{"formula": "Ni2Ge", "sg": "P6_3/mmc", "case": "at 5 GPa", "xc": "GGA-PBE", "relative volume change [%]": -2.614}
{"formula": "SnGaFe6", "sg": "P-6m2", "case": "at 2.5 GPa", "xc": "GGA-PBE", "relative volume change [%]": -1.579}
{"formula": "InScN2", "sg": "R-3m", "case": "at 8 GPa", "xc": "GGA-PBEsol", "relative volume change [%]": -3.689}
{"formula": "GeZr4O10", "sg": "I4/mmm", "case": "at 12 GPa", "xc": "GGA-PBEsol", "relative volume change [%]": -4.397}
{"formula": "Cd5Se2Te3", "sg": "I-4m2", "case": "at 1 GPa", "xc": "GGA-PBE", "relative volume change [%]": -2.394}
{"formula": "Ga2S2Te", "sg": "I4_1md", "case": "at 1 GPa", "xc": "GGA-PBEsol", "relative volume change [%]": -3.377}
{"formula": "GaAgCs2Cl6", "sg": "P4/mmm", "case": "at 3 GPa", "xc": "GGA-PBEsol", "relative volume change [%]": -7.584}
{"formula": "Hg4Sb", "sg": "R-3m", "case": "at 1.5 GPa", "xc": "GGA-PBEsol", "relative volume change [%]": -2.882}
{"formula": "Ge2As2Te5", "sg": "P-3m1", "case": "at 1.5 GPa", "xc": "rev-vdW-DF2", "relative volume change [%]": -3.056}
{"formula": "WMoN2Br2", "sg": "P-6m2", "case": "at 15 GPa", "xc": "PBE+D3(BJ)", "relative volume change [%]": -10.07}
{"formula": "GaInNAs", "sg": "R3m", "case": "at 8 GPa", "xc": "GGA-PBE", "relative volume change [%]": -7.896}
{"formula": "HfTe2", "sg": "P-3m1", "case": "at 2 GPa", "xc": "PBE+D3(BJ)", "relative volume change [%]": -4.914}
{"formula": "Zn2Hg3CdO6", "sg": "P3m1", "case": "at 9 GPa", "xc": "r²SCAN", "relative volume change [%]": -7.961}
{"formula": "AlGaBN3", "sg": "P3m1", "case": "at 1.5 GPa", "xc": "GGA-PBE", "relative volume change [%]": -0.701}
{"formula": "In2AlAs2Sb", "sg": "P3m1", "case": "at 6 GPa", "xc": "GGA-PBEsol", "relative volume change [%]": -8.697}
{"formula": "Ta2O5", "sg": "I4/mmm", "case": "at 6 GPa", "xc": "GGA-PBEsol", "relative volume change [%]": -3.787}
{"formula": "CdPbSSe", "sg": "R3m", "case": "at 4 GPa", "xc": "GGA-PBEsol", "relative volume change [%]": -5.154}
{"formula": "Ti2LaCsS6", "sg": "P-6m2", "case": "at 4.5 GPa", "xc": "GGA-PBEsol", "relative volume change [%]": -6.400}
{"formula": "Al4In2N3Sb3", "sg": "P3m1", "case": "at 4 GPa", "xc": "r2SCAN+rVV10", "relative volume change [%]": -4.720}
{"formula": "Zn3K2N2Te", "sg": "P6/mmm", "case": "at 1.5 GPa", "xc": "DFT-LDA", "relative volume change [%]": -3.786}
{"formula": "TiAl2PbO6", "sg": "P4/mmm", "case": "at 2.5 GPa", "xc": "GGA-PBE", "relative volume change [%]": -1.317}
{"formula": "WS2", "sg": "P63/mmc", "case": "at 3 GPa", "xc": "PBE+D3(BJ)", "relative volume change [%]": -4.474}
{"formula": "SnFe3Mn3Ge", "sg": "P-6m2", "case": "at 10 GPa", "xc": "GGA-PBEsol", "relative volume change [%]": -4.782}
{"formula": "Al2FeRu", "sg": "P4/mmm", "case": "at 2 GPa", "xc": "GGA-PBE", "relative volume change [%]": -1.084}